Compound	Symmetry	Functional	Formation energy [eV per atom]	observed
Mg2Ti3Pt23	P2/m	r2SCAN	-0.53	-
As42MoOsRe16	Cm, #8	r2SCAN+rVV10	-0.12	-
AgCd2InS4	P2/m	HSE06+D3	-0.56	-
AsS5Sc6	C2/m, #12	r2SCAN	-2.03	-
HgNa2Pd9	P4/mmm, #123	r2SCAN	-0.05	-
AlAs2CdInS2Zn	P2_1, #4	r2SCAN	-0.69	-
La2O3PaTe2	P4/nmm, #129	r2SCAN	-2.99	-
MnO4Pb2	P4_2/mbc, #135	r2SCAN+U	-1.56	-
GaTe3W	P3, #143	r2SCAN+D4	-0.21	-
Ca2O3Sr	I4/mmm, #139	r2SCAN	-3.10	-
Cl6MgZr	P-31c, #163	r2SCAN	-2.13	-
MgMoO3	P-1, #2	r2SCAN+U	-2.40	-
CdInAsTe	Pmn21	r2SCAN	-0.45	-
monoclinic NbO4Pr	-	r2SCAN	-3.38	-
As8Cs6Ga13Ge13	F-43m, #216	r2SCAN+rVV10	-0.31	-
Li5O30V12	P2/m, #10	r2SCAN	-2.55	-
GaO12ScW3	P2_13, #198	PBEsol	-2.34	-
B6O	R-3m	r2SCAN	-0.75	-
F8Tl2Zn3	C2/m, #12	r2SCAN	-2.37	-
AlLa2O6Rh	P2_1/m, #11	r2SCAN	-2.98	-
HoPbPd2	Fm-3m, #225	r2SCAN	-0.77	-
C13Hf11Sc3	R-3m, #166	PBEsol	-0.87	-
AlCsS4	P4/ncc, #130	r2SCAN+rVV10	-0.91	-
NiRu4Cu3H2	P3m1	r2SCAN	0.10	-
NASICON Na4O12Si3Zr2	-	r2SCAN	-2.98	formation enthalpy = -1519.3 kcal/mol (298 K)
SrBiNiTaO6	Pc	HSE06	-2.27	-
As6H6N2Pt3	P2_1/c, #14	rev-vdW-DF2	-0.32	-
cubic double perovskite Ba2O6WZn	-	HSE06	-2.50	-
Bi2CNb2	R-3m, #166	r2SCAN+rVV10	-0.34	-
CsGa4Ge2Ir	P4/mmm, #123	r2SCAN+rVV10	-0.21	-
B12Hf3Hg3NSc5	P3m1, #156	r2SCAN	-0.94	-
BPt6	C2/c, #15	r2SCAN	-0.10	-